[transition-state theory on HSE06-D3(BJ)//r2SCAN+rVV10] F-terminated amorphous HfO2 (6.7 F nm⁻²), reaction Mo(CO)6 → Mo(CO)5* + CO, 1.19 nm² surface unit cell, gas-phase pressure of 10 Pa (remark: not checked against measurements; one patch of a glass that a learned potential made; the slab has a lower form): EA (Arrhenius) for volatile product desorption at 250 °C = 0.27 eV, log10 of the desorption rate constant of the gaseous product in s⁻¹ at 250 °C = 12.8
[transition-state theory on HSE06-D3(BJ)//r2SCAN+rVV10] methylated amorphous SiO2 with 2.8 × 10¹⁴ Si-CH3/cm² and 1.4 × 10¹⁴ OH/cm² (SiOCH model), reaction O-H* + NiCp2 → O-Ni(C5H5)* + CpH (NiCp2 = bis(cyclopentadienyl)nickel), 1.45 nm² surface unit cell, gas-phase pressure of 10 Pa (remark: not checked against measurements; one patch of a glass that a learned potential made; the slab may have a lower form): EA (Arrhenius) for volatile product desorption at 250 °C = 0.47 eV, log10 of the desorption rate constant of the gaseous product in s⁻¹ at 250 °C = 12.3